Task: estimate the r2SCAN+SOC result for the GaRh2V (110) surface in P4/mmm (5.9 Å thin film).
Answer: work function 4.63 eV

Task: estimate the r2SCAN+rVV10 result for the Zr2Ge (100) surface in I4/mmm (3.9 Å thin film).
Answer: work function 3.69 eV

Q: What does DFT (r2SCAN) give for the Ga2MnMg6 (10-10) surface in P-62m (20.8 Å thin film) (remark: not the ground state)?
A: The work function is 3.87 eV.

Q: What does vdW-DF-cx give for the RhZrSc4 (110) surface in C2/m (9.4 Å thin film)?
A: The work function is 2.36 eV.

Task: estimate the vdW-DF3-opt2 result for the Hf2PSe (11-20) surface in R3m (3.6 Å thin film).
Answer: work function 4.34 eV

Q: What does DFT (r2SCAN) give for the Al3Ti4 (0001) surface in P6_3/m (9.0 Å thin film)?
A: The work function is 4.36 eV.

Q: What does HISS give for the (100) surface of Sc2Al3Ge2 in C2/m (9.6 Å film)?
A: The work function is 3.99 eV.

Task: estimate the DFT (r2SCAN) result for the Ti6CN2O3 (100) surface in C2/m (19.1 Å thin film).
Answer: work function 2.17 eV